- B2 PdBe [Pm-3m], r2SCAN structure: LAK (remark: the lattice has imaginary phonons at 295 K in one or more functionals) ρ₀λ product (constant mean free path approximation) 8.01 ×10⁻¹⁶ Ω m²
- CaAu [Cmcm], r2SCAN structure, axes a < c < b: DFT-HSE06 ρ₀λ product along a (constant mean free path approximation) 21.1 ×10⁻¹⁶ Ω m², resistivity–mean free path product for transport along b, constant-λ approximation 15.2 ×10⁻¹⁶ Ω m², ρλ along the c axis at constant λ 10.2 ×10⁻¹⁶ Ω m², constant-mean-free-path ρλ (harmonic mean over the three principal axes) 14.2 ×10⁻¹⁶ Ω m²